{"formula": "Na3In3RhO8", "sg": "R-3m, #166", "xc": "r²SCAN", "energy above hull [meV/atom]": 29, "cohesive energy [eV/atom]": 4.24, "density [g/cm³]": 5.55}
{"formula": "Ca2PtZn6", "sg": "P-3m1, #164", "xc": "r²SCAN", "mean Bader charge (Ca) [e]": 1.37, "mean Bader charge (Pt) [e]": -1.52, "mean Bader charge (Zn) [e]": -0.20}